First-principles data

Compound  System  Theory  Remark  Energy of the adsorbed products relative to the separated reactants [eV]
a-SiO₂/O-Co(C₅H₅)* with 4.1 OH nm⁻², formed via O-H* + CoCp2 → O-Co(C₅H₅)* + CpH  reaction Co(C5H5)* + H2 → CoH(C5H5)* + H* (with that H on an atom that held the fragment), 1.45 nm² cell  ωB97M-V//r2SCAN+rVV10  not checked against measurements; one patch of a glass that a learned potential made; the precursor's own reaction is doubtful; the slab has a lower form  0.66